At the HSE06 hybrid DFT level, a neutral F-site vacancy (VF) in NiRhF$_6$ (R$\bar{3}$) (32-atom simulation cell) shows a calculated occupied-unoccupied gap of 0.626 eV, a net spin magnetization integrated over the cell of 11 μB and a largest on-site spin moment of 1.791 μB. At the HSE12 level, a neutral Cu-on-P antisite (CuP) in K$_3$Cu$_3$P$_2$ (R$\bar{3}$m) (32-atom simulation cell) shows a calculated widest band gap in the vicinity of the Fermi level of 1.383 eV and a calculated occupied-unoccupied gap of 1.383 eV. According to PET-OMat-S (machine-learned potential), the (100) facet of silver gallium sulfide (AgGaS$_2$) (Pmn2$_1$) (5.8 Å thick) has a surface energy γ of 0.2 J m-2. According to HISS, Zr$_3$Ti$_2$N$_5$ (I4/mmm) has a mean density of states in a window of roughly ±0.4 eV centred on E$_F$ of 0.335 states/eV per atom. At the r2SCAN meta-GGA level, a neutral N-site vacancy (VN) (next to 2 Mo, 1 Ti and 3 Zr) in Zr$_3$TiMo$_2$N$_6$ (P$\bar{1}$) (36-atom simulation cell) shows a mean density of states in a window of roughly ±0.4 eV centred on E$_F$ of 0.391 states/eV per atom. According to r2SCAN+SOC, HfPt$_9$Zn$_2$ (P4/mmm) has a mean density of states in a window of roughly ±0.4 eV centred on E$_F$ of 0.661 states/eV per atom. According to GGA-PBEsol, a Ni atom occupying a Si lattice site (NiSi) (5-fold site) in GdCoSi$_3$ (I4mm) (substitution level 1/15) has a ΔE$_{sub}$ of 0.1 eV. According to GGA-PBEsol, Sb substituting for Te (site 2 of 5) in MgHg5SeTe5 (P1) (1 in 15) has a ΔE$_{sub}$ of 0.9 eV. At the GGA-PBEsol level, a Fe atom occupying a vanadium lattice site (Fe$_{V}$) (5-fold site) in V$_4$N$_3$ (I4/mmm) (substitution level 1/20) shows a mean density of states in a window of roughly ±0.4 eV centred on E$_F$ of 0.657 states/eV per atom, a spin polarization near the Fermi level of -1.23 %, a net spin magnetization integrated over the cell of 2.585 μB and a largest on-site spin moment of 2.250 μB. At the vdW-DF-cx level, a neutral N-on-B antisite in Ga3BN2As2 (Cm) (32-atom cell) shows a mean density of states in a window of roughly ±0.4 eV centred on E$_F$ of 0.109 states/eV per atom. At the GGA-PBEsol level, a neutral interstitial O atom (O$_{i}$) in Nb$_5$Au$_2$ (I4/mmm) (niobium-rich, 35 atoms/cell) shows a formation energy of -3.5 eV. At the PBEsol+DMFT level, Mn3Ge (Fm-3m) shows a largest local d moment surviving at long times in the paramagnet of 2.964 μB and a largest instantaneous d-electron local moment of 3.254 μB. At the optB88-vdW level, the (001) facet of SrZn (Pnma) (15.5 Å thick) shows an E$_{vac}$ − E$_F$ of 2.8 eV. According to WC, the (100) surface of FeRh2Ge (I4/mmm) (7.9 Å film) has a mean density of states in a window of roughly ±0.2 eV centred on E$_F$ of 0.870 states/eV per atom, a spin polarization near the Fermi level of -33.01 % and a largest on-site spin moment of 3.260 μB. At the PET-MAD-S 1.6+D3(BJ) (machine-learned potential) level, MgHg$_4$Se$_5$ (I$\bar{4}$m2) shows a heat of formation of -0.5 eV atom⁻¹. According to HISS, the (0001) facet of Co$_3$Ga$_2$Al$_2$ (R$\bar{3}$m) (12.8 Å thick) has an E$_{vac}$ − E$_F$ of 4.7 eV. At the PET-OMat-S+D3(BJ) (machine-learned potential) level, a neutral native Mg interstitial (Mg$_{i}$) in Mg$_2$OS (Pmmn) (32-atom supercell, elemental reference states) shows a formation energy of 5.1 eV. According to r2SCAN meta-GGA, a Br atom occupying a Cl lattice site (BrCl) (site 3 of 3) in Pb$_2$PdCl$_6$ (P2$_1$/c) (4.17% Br substitution) has a calculated widest band gap in the vicinity of the Fermi level of 1.627 eV and a calculated occupied-unoccupied gap of 1.627 eV. According to HSE06 hybrid DFT, a neutral Cs-on-K antisite (CsK) in CsK$_2$ScP$_2$O$_8$ (P$\bar{3}$m1) (28-atom supercell, elemental reference states) (remark: doubtful: it includes the strain energy of another functional's geometry) has a formation energy of 0.7 eV. At the GGA-PBEsol level, Pd$_2$AuSn$_4$ (R$\bar{3}$m) (remark: without LO-TO splitting) shows a highest phonon wavenumber at q = 0 (without LO–TO splitting) of 180 1/cm. At the HSE06 hybrid DFT level, the (001) facet of MnAl$_2$Ge (Cmcm) (15.7 Å thick) shows a mean density of states in a window of roughly ±0.2 eV centred on E$_F$ of 0.339 states/eV per atom, a spin polarization near the Fermi level of -1.12 % and a largest on-site spin moment of 3.002 μB. According to GGA-PBEsol, the (110) surface of Ba2HoNbO6 (Fm-3m) (11.9 Å film) has a surface energy γ of 1.2 J m-2. At the r2SCAN meta-GGA level, half-Heusler TiNiGe (F-43m) shows an arithmetic mean of the Voigt and Reuss shear moduli of 94.22 GPa, a Young's modulus (Voigt–Reuss–Hill average) of 236.2 GPa, a C11 of 268.4 GPa, a C12 of 105.5 GPa, a C44 of 103.9 GPa and a VRH Poisson's ratio of 0.254. According to r2SCAN meta-GGA, InGa$_3$As$_2$Sb$_2$ (Cm) has an average distance from Ga to its 4 nearest neighbors of 2.581 Å. At the HSE06+D3(BJ) level, ZrSnS$_3$Se (Cm) shows a mean density of states in a window of roughly ±0.4 eV centred on E$_F$ of 0.048 states/eV per atom. At the HSE06 hybrid DFT level, a S atom occupying a N lattice site (SN) in Ba$_3$NiN$_2$O (P4/mmm) (substitution level 1/8) (remark: doubtful: the cells may be in different spin or electronic states, so their differences needn't come from the stated change) shows a calculated widest band gap in the vicinity of the Fermi level of 1.042 eV, a calculated occupied-unoccupied gap of 1.042 eV and a net spin magnetization integrated over the cell of 5 μB. At the HSE06 hybrid DFT level, Rb$_5$TlCl$_2$Br$_4$ (Cm) shows a crystal density of 3.541 g/cm³, an avg. NN distance r$_{NN}$ of 3.379 Å, a unit-cell parameter a of 25.12 Å, a lattice parameter b of 4.834 Å, a c lattice constant of 8.372 Å and a β angle of the conventional unit cell of 109.5 °. According to DFT-LDA, a neutral Zn vacancy in Zr3ZnIn2 (P4/mmm) (24-atom cell) has a mean density of states in a window of roughly ±0.4 eV centred on E$_F$ of 0.792 states/eV per atom. At the DD-RSH-CAM level, AgGaS$_2$O$_8$ (C2/m) shows a calculated E$_g$ of 7.6 eV. At the GGA-PBEsol level, the (100) facet of In$_2$BSb$_3$ (I$\bar{4}$m2) (4.2 Å thick) shows a CBM depth below vacuum of 4.2 eV. At the GGA-PBEsol level, the (100) surface of CdC4N2H4Cl2 (C2/m) (17.3 Å film) shows a calculated direct gap E$_g$,dir of 2.511 eV. At the r2SCAN meta-GGA level, CoAsO4 (C2/m) (remark: doubtful: it includes the strain energy of another functional's geometry) shows a heat of formation of -1.3 eV atom⁻¹.